Computed values

At the PBEsol level, tetragonal ordered Sc0.5Al0.5N (P4/mmm, #123) shows a formation energy per atom of -1.6 eV/atom. According to PET-OMat-S (machine-learned potential), monoclinic NbPtSe2Te2 (P2/m, #10) (remark: doubtful: it includes the strain energy of another functional's geometry) has a formation energy per atom of -0.3 eV/atom. At the MACE-MPA-0 (machine-learned potential) level, PdNiSi (P3m1) shows a formation energy per atom of -0.5 eV/atom. At the SCAN level, tetragonal ZrSnS4 (P-4m2, #115) (remark: doubtful: it includes the strain energy of another functional's geometry) shows a formation energy per atom of -0.9 eV/atom.